Computed values

We ran PBEsol on orthorhombic W2MoSi6 (space group C222, no. 21) (biaxially strained by +3% in the (001) plane, cell otherwise fixed) (remark: without LO-TO splitting) and found that its ω_max(Γ) is 399 cm-1.
When cubic InAlSb2 (space group F-43m, no. 216) is calculated with TPSS (remark: doubtful: it includes the strain energy of another functional's geometry), the formation energy from the elements is -0.1 eV atom⁻¹.
We ran rev-vdW-DF2 on monoclinic Ta3NbN4 (space group C2, no. 5) (under +3.38% shear between [010] and [100]) and found that its hole eff. mass (directional harmonic avg.) is 0.177 m₀.
We ran PBE on monoclinic In4BAl3N8 (space group Cm, no. 8) and found that its hole eff. mass (directional harmonic avg.) is 0.442 m₀.
We ran optB86b-vdW on tetragonal TaCrN2 (space group P4/mmm, no. 123) and found that its net magnetic moment μ is 0.6 Bohr magnetons per atom.
When Ta2Nb2CN3 (space group P3m1) (+1.5% biaxial strain in the (0001) plane, other dimensions held) is calculated with PET-OMat-S (machine-learned potential), the E_strained − E_unstrained is 11.30 meV/atom and the average in-plane normal stress (+ tensile, − compressive) is 10.68 GPa.
When tetragonal CdZnCl4 (space group I-4, no. 82) is calculated with PBEsol, the hole eff. mass (directional harmonic avg.) is 1.159 m₀, the Hill shear modulus is 4.23 GPa, the Young's modulus (Voigt–Reuss–Hill average) is 10.90 GPa, the elastic tensor component C11 is 11.06 GPa and the elastic tensor component C12 is 4.70 GPa.
We ran r2SCAN on monoclinic BaBiO3 (space group C2/m) (+1.2% biaxial strain in the (010) plane) and found that its E_strained − E_unstrained is 2.953 meV/atom and its average in-plane normal stress (+ tensile, − compressive) is 2.553 GPa.
When AlGaF6 (space group R-3) (+1.5% biaxial strain in the (0001) plane) is calculated with PBE, the εs is 6.
When sphalerite zinc telluride (-4.5% [110] uniaxial strain, lateral dimensions fixed) is calculated with PBE0, the calculated band gap Eg is 2.6 eV. Measurements on unstrained ZnTe (F-43m) find a band gap of 2.26 eV (298 K).
We ran MACE-MPA-0 (machine-learned potential) on Fe3GaC (space group Pm-3m) and found that its mean atomic volume is 11 Å³/atom.
When InGa2AlP4 (space group R3m) is calculated with PBEsol, the calculated smallest valence-to-conduction band gap at the same k-point is 0.889 eV.
When trigonal Mg4S2SeTe (space group P3m1, no. 156) (-4.5% isotropic strain within the (0001) plane) is calculated with PET-OMat-S (machine-learned potential), the mean atomic volume is 25 Å³/atom.
We ran PBEsol on hexagonal Ta2WN3 (space group P-62m, no. 189) and found that its DOS within ~0.2 eV of EF is 0.489 states/eV per atom.
When trigonal MoNbN2 (space group P321, no. 150) is calculated with PBE, the mean atomic volume is 11 Å³/atom.
We ran GW (G0W0 from PBE) on tetragonal CsPbI2Br (space group P4/mmm, no. 123) (4 GPa) and found that its calculated band gap Eg is 1.2 eV.